Formula	System	Theory	Remark	In 1s XPS binding energy shift (initial-state approximation) referenced to the mean of all In sites in the defect-free film [eV]	In 1s binding energy shift in the initial-state approximation, relative to the same atom without the defect [eV]
a-InGaZnO₄ (low density, 5.24 g/cc)	In atom (bonded to 4 O; 3.15 Å from the defect) at an O vacancy (charge 0; the missing O was bonded to 2 In, 1 Ga and 1 Zn; nearest metals Ga at 1.6 Å, Zn at 1.7 Å, In at 2.5 Å, In at 3.2 Å and Ga at 3.8 Å)	DFT-r2SCAN	not checked against measurements; a learned potential made the glass; with the core hole its sign may differ	0.30	-0.04
amorphous indium gallium zinc oxide with an atomic ratio of In:Ga:Zn = 2:1:1	In atom (bonded to 5 O; to 4 O without the defect; 2.53 Å from the defect) at interstitial H (charge -1; as a hydroxyl; nearest metals In at 2.5 Å, In at 2.7 Å, Zn at 2.7 Å, In at 2.8 Å and Ga at 3.0 Å)	DFT-r2SCAN	not checked against measurements; a learned potential made the glass; metals trap two of the electrons, and in HSE06 such forms are almost never as stable as charge +1; includes a lasting rearrangement of the glass; without the cell's charged background, about 0.2 eV higher per unit of positive charge; with the core hole its sign may differ	0.31	0.19
amorphous indium gallium zinc oxide with an atomic ratio of In:Ga:Zn = 3:1:2	In atom (with a share of the trapped electrons; neighbours O at 2.11, 2.18 and 2.29 Å; nearest metal Zn at 2.67 Å; 4.36 Å from the defect) at interstitial H (charge -1; as a hydroxyl; nearest metals Ga at 2.3 Å, In at 2.7 Å, In at 2.7 Å, Zn at 3.1 Å and In at 3.2 Å)	DFT-r2SCAN	not checked against measurements; a learned potential made the glass; metals trap two of the electrons, and in HSE06 such forms are almost never as stable as charge +1; includes a lasting rearrangement of the glass; without the cell's charged background, about 0.2 eV higher per unit of positive charge; with the core hole its sign may differ	0.24	0.19